1. AgLiB2C2 (P-3m1, No. 164): PET-OMat-S (machine-learned potential) volume 8.9 Å³/atom
2. Ni2Pt3CoFe2 (Cmmm, No. 65): EAM (force field) volume 12.2 Å³/atom
3. ZnMgSi2O6 (Cm, No. 8), uniaxial strain ∥ [010]: +1%: PBEsol calculated VBM–CBM gap 3.36 eV
4. ordered Hf0.375Ti0.625N (Pmmm, No. 47): PET-OMAD-S (machine-learned potential) minimum optical phonon frequency ω_min at the Γ point (imaginary modes negative) 112.0 1/cm
5. MoWS2Te2 (P-6m2, No. 187), +0.8% isotropic strain within the (0001) plane: r2SCAN+rVV10 energy difference ΔE with respect to the unstrained lattice 1.585 meV/atom, average in-plane stress (tensile positive) 1.554 GPa
6. CdI2-type hafnium(IV) sulfide, -3% isotropic strain within the (0001) plane: PBE+D3(BJ) energy difference ΔE with respect to the unstrained lattice 22.50 meV/atom, average in-plane stress (tensile positive) -5.769 GPa
7. HfAs (Fm-3m, No. 225): r2SCAN DOS near EF (about ±0.2 eV) 0.441 states/eV per atom, average Fermi velocity 8.539 10⁵ m/s, polycrystalline shear modulus in the Voigt-Reuss-Hill approximation 68.99 GPa, VRH-averaged elastic modulus E 177.3 GPa, elastic stiffness coefficient c11 333.8 GPa, elastic stiffness coefficient c12 39.01 GPa
8. AuCsSe (Cmcm, No. 63), +2.25% (001) biaxial strain, out-of-plane dimension fixed: r2SCAN mh* (harmonic average over directions) 0.890 m0, energy difference ΔE with respect to the unstrained lattice 3.294 meV/atom, average in-plane stress (tensile positive) 0.636 GPa
9. Ni3GeSi2 (Pmm2, No. 25), +1% isotropic strain within the (001) plane: MACE-MPA-0 (machine-learned potential) volume 12.2 Å³/atom
10. TiTa2NbN4 (R3m), at 8 GPa: r2SCAN+SOC DOS near EF (about ±0.2 eV) 0.409 states/eV per atom
11. AlAg (R-3m, No. 166), uniaxial strain ∥ [1-100]: -3%: MACE-MPA-0 (machine-learned potential) volume 16.7 Å³/atom
12. Y2In3N5 (R-3m): PBEsol density ρ 7.435 g/cc, average nearest-neighbor distance ⟨dNN⟩ 2.364 Å, lattice parameter along the a axis 3.385 Å, c 39.99 Å, mean distance between the indium site and the 6 closest atoms 2.362 Å
13. SnFe2Sc2 (P4/mbm, No. 127): PBE lattice parameter along the a axis 7.028 Å, c 3.631 Å
14. IrPd2NiGe2 (P-4m2): PBE volume 14.9 Å³/atom
15. Ge4SSeTe2 (C2/m, No. 12): PET-OMat-S (machine-learned potential) ΔHf -0.12 eV per atom
16. SnZn4SiO8 (F-43m, No. 216): SevenNet-0+D3(BJ) (machine-learned potential) polycrystalline longitudinal sound velocity 6.188 km s⁻¹, speed of sound (shear waves, polycrystal) 2.704 km s⁻¹, Debye temperature from elastic constants 410.4 K